First-principles data

DFT (r2SCAN) predicts that Cr5S4 (I4/m) (on the lattice of V5S4) (remark: doubtful) has a mean NN distance of 2.342 Å and an avg. 1NN shell distance (Cr site) of 2.465 Å.